First-principles data

crystal & space group & system & method & remark & result \\
\hline
isolated neutral Mn–Y diatomic system & - & lowest electronic state found, classical scattering by the repulsive part of the potential, by centre-of-mass energy & scalar-relativistic LDA & not checked against measurements & diffusion cross section at 100 eV 3.58 Å²; diffusion cross section at 300 eV 2.33 Å²; diffusion cross section at 1000 eV 1.32 Å²; diffusion cross section at 3000 eV 0.673 Å² \\
gaseous Mg(CF3)2⁺ & - & doublet, rearranged, cation of: bis(trifluoromethyl)magnesium & ωB97X-D3(BJ) & - & shortest d(Mg–C) 2.115 Å \\
gaseous tBuCl & - & name: tert-butyl chloride & B2GP-PLYP-D3(BJ)//ωB97X-D3(BJ) & the ion is at best metastable & adiabatic IE 10.30 eV \\
amorphous In-Ga-Zn-O (In:Ga:Zn = 10:1:1) & - & In atom (bonded to 5 O; 3.42 Å from the defect) at interstitial H (charge -1; as a hydroxyl; nearest metals Zn at 2.5 Å, In at 2.6 Å, In at 2.7 Å, In at 3.4 Å and In at 3.6 Å) & LAK on r²SCAN geometries & such values missed their lab check, which had only other elements; a learned potential made the glass; it may ionize in a larger cell; metals trap two of the electrons, and in HSE06 such forms are almost never as stable as charge +1; includes a lasting rearrangement of the glass; the sign means little, as η is near 1 & ¹¹⁵In quadrupolar coupling constant C_Q 257 MHz \\
a 3-atom Cu cluster on fluorinated α-Al2O3(0001), with 15.3 bridging F per nm² & - & lowest form found, unreacted with the surface & rev-vdW-DF2 & the same calculation in r2SCAN+rVV10 missed its lab check & energy per atom to break the cluster up completely into isolated adatoms on the surface 1.20 eV; dissociation energy for loss of one atom as an isolated adatom 1.37 eV; E/atom above the bulk metal 2.29 eV; average energy per atom needed to remove all atoms of the cluster from the surface to vacuum as free atoms 1.30 eV \\
protolysis reaction MoCl4(g) + (CH3)3CNH2(g) → Mo((CH3)3CNH)Cl3(g) + HCl(g) & - & - & PBE0-D3(BJ)//ωB97X-D3(BJ) & the same calculation in ωB97M-V missed its lab check on activation energies & enthalpy of activation at 298 K (triplet pathway, from separated reactants) 23.7 kJ/mol \\
Al-doped polar orthorhombic HfO2 (Pca2₁) with Al on 6.25% of cation sites and charge-compensating vacancies on 1.56% of O sites & - & clamped to the polar phase's (001) plane at +2% biaxial strain, in its own lowest orientation, one quasi-random Hf30Al2O63 cell & DFT-r2SCAN & not checked against measurements & shortest pseudocubic lattice parameter 4.961 Å; intermediate pseudo-cubic cell parameter 5.111 Å; max(apc, bpc, cpc) 5.349 Å \\
pristine (-111) facet of m-HfO2 & - & Cl atom (bonded to Hf, and to Hf of the surface; one of 2 alike) of intact adsorbed HfCl4, coverage 0.76 per nm² & r²SCAN ΔSCF on r²SCAN+rVV10 geometries & its lab check passed, but had no case like this; partly dissociated, with a bond stretched by over 18% & chlorine 2p3/2 ionisation energy referred to the adsorbate-free surface's vacuum level after calibration against a single measured line 203.78 eV \\
reaction Al(CH3)(Cp)* → Al(CH3)* + (Cp)* on Al/Co-terminated CoAl(110) & - & - & rev-vdW-DF2 & this method missed its lab check & Ea from the adsorbed reactant 0.54 eV \\
EtOH adsorbed on bare α-quartz SiO2(0001), closed by siloxane bridges & - & coverage 0.70 per nm², intact & HSE06-D3//r²SCAN+rVV10 & not checked against measurements & adsorption energy (negative if bound) -0.31 eV \\
cyclo[CCCHCHCHCH] adsorbed on Mo(111) & - & - & rev-vdW-DF2 & - & Bader net charge Q_ads -1.58 e; work-function difference between the surface with and without the adsorbate, one adsorbate per 1.2 nm² -0.34 eV; highest unscaled harmonic adsorbate frequency ω_max 3068 cm⁻¹ \\
the aqueous conversion of [Cu(NO3)2(H2O)2]⁻ (tetrahedral, singlet, ligand bound by 2 O) to [Cu(NO3)2]⁻ (linear, singlet, ligand bound by 2 O) & - & balanced by liquid water; ligand, in any protonation state: nitrate & LC-ωPBE-D3(BJ)/SMD//B3LYP-D4 with no outer waters & not checked against measurements & standard Gibbs free energy change at 25 °C -20.4 kJ/mol \\
isolated neutral Na–In diatomic system & - & lowest electronic state found, relative to the separate atoms & scalar-relativistic r²SCAN & not checked against measurements & energy relative to the separated atoms at R = 1.8 Å 4.283 eV; energy relative to the separated atoms at R = 2 Å 2.106 eV; energy relative to the separated atoms at R = 2.2 Å 0.786 eV; energy relative to the separated atoms at R = 2.4 Å 0.040 eV; energy relative to the separated atoms at R = 2.6 Å -0.364 eV \\
a free-standing (001) film of 6 cation layers cut from polar orthorhombic (Pca21) ZrO2 & - & polar axis c, 1×2 cell, with 2 × (OH⁻ added on the positive face and H⁺ added on the negative face), doped with 1 Al for Zr and 1 interstitial H per 53 Å² cell, dopants in the outermost cation layer at the polarization's negative face & r²SCAN+rVV10 & this method missed its lab check & segregation energy E_seg relative to the slab centre (negative = favourable) -1.375 eV per Al \\
indium zinc oxide (amorphous, 1 In per 3 Zn) & - & Zn atom (neighbours O at 1.97, 2.01, 2.02 and 2.03 Å; H at 1.74 Å; nearest metal Zn at 2.86 Å; 1.74 Å from the defect) at interstitial H (charge 0; as H on metal; nearest metals Zn at 1.7 Å, Zn at 1.8 Å, Zn at 2.5 Å, Zn at 2.8 Å and Zn at 2.8 Å) & HSE06 on r²SCAN geometries & a learned potential made the glass; the structure isn't a minimum in HSE06; the isotropic part lacks core polarization; this form is never the stable one in HSE06 & isotropic ⁶⁷Zn hyperfine coupling constant -53.3 MHz; smallest-magnitude ⁶⁷Zn A-tensor principal component -36.9 MHz; intermediate-magnitude principal component of the zinc-67 hyperfine interaction -54.7 MHz; ⁶⁷Zn hyperfine principal value (largest in magnitude) -68.4 MHz \\
platinum & Fm-3m & freestanding (111) thin film (t = 2.26 nm), 10 atomic layers, 300 K, current along [1-21] & DFT-PBEsol & not checked against measurements & ballistic conductance per unit width at E − EF = -0.2 eV 52.3 G₀/nm; ballistic conductance per unit width at E − EF = -0.1 eV 54.7 G₀/nm; ballistic conductance per unit width at E − EF = +0.1 eV 44.6 G₀/nm; ballistic conductance per unit width at E − EF = +0.2 eV 37.4 G₀/nm \\
reaction Ru(EtCp)2(g) + SiH3CH3(g) → RuSi(s) + 2 cyclo[C(CHCH3)CHCHCHCH](g) + 1/7 cyclo[C(CCH2)CHCHCHCH](g) + 25/7 H2(g) & - & - & ωB97M-V with measured sublimation enthalpies and rev-vdW-DF2's formation energy of the solid & this method missed its lab check & ΔH_298K for the reaction 2.36 eV \\
isolated Ir atom on a single WSe2 layer & - & unreacted with the surface & r²SCAN+rVV10 & this method missed its lab check & E_bind vs. free atom (> 0 if bound) 2.54 eV \\
gas-phase dissociative ionization e⁻ + NiCpF → NiCp + F⁺ + 2 e⁻ & - & - & r²SCAN-D4//ωB97X-D3(BJ) & not checked against measurements & thermodynamic threshold (T = 0 K) 23.06 eV \\
2H-MoS2 & P63/mmc & O on S's site next to interstitial H, 2H polytype, at the measured lattice, charge +1, atom: Mo with 1 O at 2.17 Å and 5 S at 2.39 to 2.40 Å, 2.2 Å from the defect & HSE06 ΔSCF on r²SCAN geometries & such values missed their lab check, which had only other elements & EB(Mo 3d) − EB(Mo 3d, perfect crystal) 0.66 eV \\
a-Si2N2O & - & reaction Si-O + HF → Si-F + H-O of one molecule with one Si-O bond, at one 1.61 Å bond picked as typical, with the attacked Si bonded to 3 O and 1 N, and the leaving O to 2 Si at an angle of 122° to the bond, with the molecule beside it, before it reacts & r²SCAN+rVV10 & a learned potential made the glass & Bader charge on the attacked Si atom 3.23 e; Bader charge q(O) of the leaving atom -1.64 e; net Bader charge on the reacting molecule's F -0.81 e; partial charge (Bader) on the transferred H 0.72 e \\
gas-phase reaction IrCp(CO)(NH3) → IrCp(CO) + NH3 & - & - & PBE0-D3(BJ) & - & Ir-N bond length to the leaving ligand in the reactant 2.123 Å; Wiberg-Mayer bond order to the leaving group (total) 0.44; inverse compliance constant of the breaking bond 180 N/m; sum of Bader atomic charges over the leaving ligand in the reactant 0.20 e; electronic dissociation energy to frozen fragments 181 kJ/mol \\
isolated neutral Cd–Cs diatomic system & - & lowest electronic state found & scalar-relativistic r²SCAN & - & energy separation of the two lowest-lying electronic configurations found at an internuclear distance of 1 Å 0.45 eV; energy separation of the two lowest-lying electronic configurations found at an internuclear distance of 1.1 Å 0.81 eV; energy separation of the two lowest-lying electronic configurations found at an internuclear distance of 1.3 Å 0.96 eV; energy separation of the two lowest-lying electronic configurations found at an internuclear distance of 1.4 Å 0.88 eV; energy separation of the two lowest-lying electronic configurations found at an internuclear distance of 1.5 Å 0.85 eV; energy separation of the two lowest-lying electronic configurations found at an internuclear distance of 1.6 Å 0.88 eV \\
Ta(CH3OH)(CH3O)(NH)(ads) on nitrogen-terminated ε-TaN(10-11) & - & - & rev-vdW-DF2 & - & smallest bond length between Ta of the adsorbate and N of the surface 2.13 Å; shortest bond from adsorbate Ta to surface Ta 2.72 Å; smallest bond length between O of the adsorbate and Ta of the surface 2.15 Å; smallest bond length between N of the adsorbate and Ta of the surface 2.17 Å; largest Ta-O bond length inside the adsorbate 2.13 Å; largest C-O bond length inside the adsorbate 1.46 Å \\
clean β-Si3N4(0001) & - & etch step HBr(g) → Br (on 1 Si) + H (on 1 N) (HBr splitting its H-Br bond, starting over Si and N), 1.50 nm² cell & ωB97M-V//r²SCAN+rVV10 & not checked against measurements; the surface is metastable, as it has a lower form & binding energy of the reactant on the surface before reaction (negative if bound) -0.83 eV; product energy with respect to the separated reactants -3.57 eV \\
amorphous In-Ga oxide (In:Ga = 1:1) & - & O atom (bonded to 3 In and 1 Ga at 1.84 to 2.30 Å), defect-free, quenched sample 3 & LAK on r²SCAN geometries & such values missed their lab check; a learned potential made the glass & oxygen-17 quadrupolar coupling C_Q -2.03 MHz \\
indium gallium oxide (amorphous, 2 In per 1 Ga) & - & O atom (bonded to 3 In at 2.03 to 2.12 Å), defect-free, quenched sample 1 & r²SCAN with semicore states & such values missed their lab check; a learned potential made the glass & oxygen-17 quadrupolar coupling C_Q 5.07 MHz \\
indium gallium zinc oxide & R3m & B_In & r²SCAN with HSE06 band edges & the carriers may be the host's own; a charge may not be stable; a further charge may be stable & max. stable charge state q 2 e \\
the gas-phase dissociative ionization e⁻ + TeH(iPr) → Te(iPr) + H⁺ + 2 e⁻ & - & - & B2GP-PLYP-D3(BJ)//ωB97X-D3(BJ) & not checked against measurements; a structure keeps a stray imaginary mode & thermodynamic threshold (T = 0 K) 16.20 eV \\
net deposition reaction TaI5 (g) + 13⁄4 SiH4 (g) -> TaSi2 (s) + 5⁄4 SiI4 (g) + 13⁄2 H2 (g) & - & - & CCSD(T) with measured sublimation enthalpies and rev-vdW-DF2's formation energy of the solid & - & ΔH_298K for the reaction -2.15 eV \\
zinc-blende aluminum antimonide & - & Ge_Sb, charge -1 & DFT-PBEsol & - & isotropic on-site force constant of Ge 9.5 eV/Å² \\
Pca2₁ ZrO2 with Sr on 6.25% and Mo on 6.25% of the cation sites & - & stress-free, one quasi-random Zr28Sr2Mo2O64 cell, single domain, axis 1 the long one and 3 along the polarization as counted from fluorite & DFT-PBEsol & not checked against measurements & piezoelectric coefficient e31 -2.67 C/m2; piezoelectric coefficient e32 -2.28 C/m2; piezoelectric coefficient e15 -0.32 C/m2; piezoelectric coefficient e24 0.89 C/m2 \\